Computed values

compound; system; method; remark; result
a-SiO2 (4.1 OH/nm²); "reaction O-H* + Ru(EtCp)2 → O-Ru(EtCp)* + EtCpH (Ru(EtCp)2 = bis(ethylcyclopentadienyl)ruthenium) at a full inhibitor layer of (dimethylamino)dimethyl(3,3,3-trifluoropropyl)silane (bound by SiMe2(C2H4CF3)(NMe2) + H* → SiC5H10F3* + C2H7N; 2.1 per nm²), less one molecule per cell,, 1.45 nm² surface unit cell"; optB88-vdW//r²SCAN+rVV10; "not checked against measurements; from a constrained structure, not a true saddle; one patch of a glass that a learned potential made; the slab has a lower form"; "transition-state energy (relative to the separated reactants) 0.95 eV; activation barrier (from the adsorbed state) 2.42 eV"
a-Al2O3 (7.2 OH/nm²); "reaction [C6H5N]H* + InCp → [C6H5N]In* + CpH (InCp = (cyclopentadienyl)indium) at a full inhibitor layer of aniline (bound by aniline + OH* → C6H6N* + H2O; 4.5 per nm²), less one molecule per cell,, at a gas pressure of 10 Pa, in a 1.11 nm² simulation cell"; transition-state theory on r²SCAN+rVV10; "not checked against measurements; one patch of a glass that a learned potential made; the slab has a lower form; with estimated vibrations"; "log10 of the net rate per site in s⁻¹, ignoring competing reactions (150 °C) -11.2; log10 of the net rate per site in s⁻¹, ignoring competing reactions (250 °C) -9.0; log10 of the net rate per site in s⁻¹, ignoring competing reactions (350 °C) -7.5"